S in fcc Rh (at the Σ3 (111)[1-10] coherent twin STGB), substituting for Rh, 3.2 solute atoms per nm² / LAK + Landauer transport (remark: the same calculation in r2SCAN missed its lab check on pure metals' clean boundaries; may not be converged) / increase in resistance-area product over the clean boundary 0.258 fΩ m² / area-normalized resistance 0.325 fΩ m² / mean electron reflectivity 42.1 % / Landauer–Büttiker conductance per unit area 1.294 ×10¹⁵ S/m²